First-principles data

## half-Heusler YNiBi (F-43m), compare: mixture
RPBE results
V_RPBE: 23.48 Å³ per atom
energy of formation E_f at the RPBE level: -0.660 eV atom⁻¹

## tetragonal Mn2IrPt (I4/mmm)
r2SCAN results
crystal density: 14.60 g/cm3
energy above the convex hull of competing phases: 53 meV per atom
atomisation energy per atom: 5.38 eV atom⁻¹
Fermi-level density of states: 0.89 per eV per atom

## hexagonal ThCo2Ni3 (P6/mmm)
r2SCAN results
crystal density: 10.59 g/cm3
energy above the convex hull of competing phases: 83 meV per atom
atomisation energy per atom: 5.06 eV atom⁻¹
Fermi-level density of states: 0.78 per eV per atom

## RbAlPCl7 (R3)
PBE results
formation energy from the elements: -1.36 eV atom⁻¹

## 1144-type KCaFe4As4
r2SCAN+rVV10 results
formation energy from the elements: -0.46 eV atom⁻¹

## triclinic Na4Fe2O5 (P-1), double counting: following, kelvin: 600
PBEsol+DMFT at 600 K results
proportion of states on the magnetic ions at the poorer edge of the DMFT band gap, defined as 0 if the gap is absent or set by a broad band: 43 %

## rhombohedral CrSn2TaO6 (R3)
r2SCAN results
calculated minimum direct band gap: 2.47 eV

## tetragonal LuNpN2 (P4/nmm)
r2SCAN results
G-modulus: 105 GPa
modulus of elasticity: 263 GPa